compound  space group  case  functional  result
RuCoNi₂Al₄  No. 166  +1.6% (0001) biaxial strain, out-of-plane dimension fixed  PBE  density of states within about 0.2 eV of the Fermi level 0.457 states/eV per atom; spin polarisation near the Fermi level 10.34 %; largest spin moment on one atom 0.819 μB; energy relative to the unstrained cell 7.568 meV/atom; mean in-plane stress, positive in tension 6.145 GPa
SnPb₅Si₂  No. 156  under 6 GPa  PBE  lattice constant a 4.420 Å; lattice constant c 14.97 Å; density 7.938 g/cm³; mean distance to the nearest neighbour 2.648 Å; shortest distance from Pb to its first shell of neighbours 2.668 Å; longest distance from Pb to its first shell of neighbours 2.923 Å